DFT results

We ran r2SCAN+rVV10 on C12H12ClCuN5O6 (space group P-1) and found that its avg. Bader vol. (Cu) is 10.1 Å3, its avg. Bader vol. (C) is 9.7 Å3, its avg. Bader vol. (O) is 17.4 Å3, its avg. Bader vol. (N) is 12.9 Å3, its avg. Bader vol. (H) is 4.6 Å3 and its avg. Bader vol. (Cl) is 5.4 Å3.
When Ag2Au8Zn3 (space group Cmmm) is calculated with r²SCAN, the avg. Bader vol. (Ag) is 17.5 Å3, the avg. Bader vol. (Au) is 20.8 Å3 and the avg. Bader vol. (Zn) is 11.2 Å3.
When ErBi2O4I (space group P4/mmm) is calculated with r²SCAN, the avg. Bader vol. (Er) is 12.4 Å3, the avg. Bader vol. (Bi) is 20.3 Å3, the avg. Bader vol. (O) is 13.3 Å3 and the avg. Bader vol. (I) is 39.8 Å3.
We ran r2SCAN+rVV10 on CaSn4Te5 (space group I4/mmm) and found that its avg. Bader vol. (Ca) is 14.9 Å3, its avg. Bader vol. (Sn) is 25.8 Å3 and its avg. Bader vol. (Te) is 40.2 Å3.
When Ca3PtSb2 (space group Pnma) is calculated with r2SCAN+rVV10, the avg. Bader vol. (Ca) is 15.2 Å3, the avg. Bader vol. (Pt) is 30.4 Å3 and the avg. Bader vol. (Sb) is 43.9 Å3.
When BaAu4Sn4 (space group C2/m) is calculated with r²SCAN, the avg. Bader vol. (Ba) is 27.2 Å3, the avg. Bader vol. (Au) is 28.0 Å3 and the avg. Bader vol. (Sn) is 24.4 Å3.
We ran r2SCAN+rVV10 on manganese phosphorus triselenide (MnPSe3) (space group R-3) and found that its avg. Bader vol. (Mn) is 12.6 Å3, its avg. Bader vol. (P) is 14.8 Å3 and its avg. Bader vol. (Se) is 29.8 Å3.
We ran r²SCAN on ReGa4 (space group Im-3m) and found that its avg. Bader vol. (Re) is 20.8 Å3 and its avg. Bader vol. (Ga) is 18.6 Å3.
When NbCo3 (space group P63/mmc) is calculated with r²SCAN, the avg. Bader vol. (Nb) is 12.5 Å3 and the avg. Bader vol. (Co) is 11.9 Å3.
When NSe2 (space group P1) is calculated with r2SCAN+rVV10, the avg. Bader vol. (N) is 18.8 Å3 and the avg. Bader vol. (Se) is 32.4 Å3.
When Mn3SnC (space group Pm-3m) is calculated with r²SCAN, the avg. Bader vol. (Mn) is 11.5 Å3, the avg. Bader vol. (Sn) is 22.7 Å3 and the avg. Bader vol. (C) is 11.1 Å3.
We ran r²SCAN on Nb2Rh2Pd (space group C2/m) and found that its avg. Bader vol. (Nb) is 13.5 Å3, its avg. Bader vol. (Rh) is 17.1 Å3 and its avg. Bader vol. (Pd) is 16.5 Å3.